{"formula": "HgMnSe2", "sg": "P3m1", "xc": "DFT (PBEsol)", "density ρ [g/cm³]": 6.468, "⟨dNN⟩ [angstrom]": 2.540, "a-axis length [angstrom]": 4.236, "c-axis lattice parameter [angstrom]": 6.831, "⟨dNN⟩ (Mn site, 4-fold coordination) [angstrom]": 2.526}